First-principles data

Task: estimate the an independent-particle absorption spectrum (r2SCAN+rVV10, shifted to G0W0's gap) result for NbOCl2 (C2) (gap: G0W0, wavelength: 589, thickness: 500).
Answer: calculated offset of the absorption edge above E_g 0.16 eV, refractive index at 589 nm 2.34 and birefringence Δn at 589 nm 0.602